Computed values

Calculations on NdGaN2 (I-42d) with r2SCAN meta-GGA yield a shear modulus of 49 GPa and a Young's modulus of 131 GPa. Calculations on LaAgPd5ThS8 (Pmmm) with r2SCAN meta-GGA yield a shear modulus of 30 GPa and a Young's modulus of 82 GPa. With r2SCAN+rVV10, we obtain for Sr5O4 (R-3m) a shear modulus of 25 GPa and a Young's modulus of 67 GPa. With r2SCAN meta-GGA, we obtain for CoTeSe (P213, No. 198) a shear modulus of 51 GPa and a Young's modulus of 124 GPa. Calculations on Ta2W3Au2 (I4/mmm, No. 139) with GGA-PBEsol yield a shear modulus of 98 GPa and a Young's modulus of 261 GPa. Calculations on Ni3Al4O9 (Cm, No. 8) with r2SCAN meta-GGA yield a shear modulus of 105 GPa and a Young's modulus of 269 GPa. Calculations on Re7CN2 (P-6m2, No. 187) with GGA-PBEsol yield a shear modulus of 236 GPa and a Young's modulus of 598 GPa. Calculations on CaNi4B (P6/mmm, No. 191) with GGA-PBEsol yield a shear modulus of 77 GPa and a Young's modulus of 197 GPa. Calculations on In2Ta3S6 (R32, No. 155) with r2SCAN+rVV10 yield a shear modulus of 32 GPa and a Young's modulus of 75 GPa. Calculations on Sn3Ta7O20 (Cc, No. 9) with r2SCAN meta-GGA yield a shear modulus of 70 GPa and a Young's modulus of 180 GPa. With r2SCAN meta-GGA, we obtain for Mg2Ni2Al (I4/mmm, No. 139) a shear modulus of 45 GPa and a Young's modulus of 115 GPa. With r2SCAN+rVV10, we obtain for Cr2Ge3O12 (C2/c, No. 15) a shear modulus of 51 GPa and a Young's modulus of 132 GPa. With r2SCAN meta-GGA, we obtain for GdZr6TaO16 (P1, No. 1) a shear modulus of 91 GPa and a Young's modulus of 230 GPa. Calculations on L12 HfAl3 with r2SCAN meta-GGA yield a shear modulus of 71 GPa and a Young's modulus of 177 GPa. Calculations on CuAlP4 (P21/c) with r2SCAN meta-GGA yield a shear modulus of 50 GPa and a Young's modulus of 126 GPa. Calculations on Sc2TaS6 (R-3, No. 148) with r2SCAN+D4 yield a shear modulus of 17 GPa and a Young's modulus of 45 GPa.